ReMoSe4 in Pmmn, two-dimensional structure, 1-layer slab by HSE06+D3(BJ) -> calculated VBM–CBM gap 0.00 eV